Calculations on Ba3HfTi2O9 in P-3m1 with r2SCAN yield an effective mass of electrons of 0.70 m₀.
With PBEsol, we obtain for a 2D sheet of ordered Sn₀.₃₇₅Ge₀.₆₂₅S₀.₅Se₀.₅ (biaxially strained in plane by +3%) (remark: doubtful) an effective mass of electrons of 0.21 m₀.
With PBE, we obtain for ordered Sn₀.₅Ge₀.₅O₂ in #31 (+1.5% strain applied along the [100] axis) an effective mass of electrons of 0.17 m₀.
Calculations on CuScSiO4 in I212121 (at 3 GPa) with optB88-vdW yield an effective mass of electrons of 0.70 m₀.